DFT results

Cu2Cd0.5Mn0.5SnS4 in I-42m, #121, random mixed crystal
functional: r2SCAN
mean first-shell distance R for Cd–S pairs: 2.54 Å
mean first-shell distance R for Mn–S pairs: 2.42 Å